Calculated properties

formula, symmetry, system, functional, remark, result
PbSe, -, "two-dimensional structure, biaxial in-plane strain ε = +1.2%", LAK, -, electron affinity χ 2.76 eV
GaN₄Sc₂Y, "I4/mmm, no. 139", -, GW (G0W0 from PBE), -, calculated Eg 1.35 eV
ordered Hf₀.₅Ti₀.₅O₂, "C2/m, no. 12", "C2/m configuration, 75% heteroatomic pairs", HSE06, doubtful: it includes the strain energy of another functional's geometry, "E_rel (reference: C2/m ordering, 25% unlike pairs) -21.13 meV atom⁻¹"
As₂BIn₂Sb, "Imm2, no. 44", -0.75% biaxial strain parallel to (001), PBEsol, -, longest B–neighbour distance in the first coordination sphere 2.071 Å; out-of-plane strain normal to (001) 0.662 %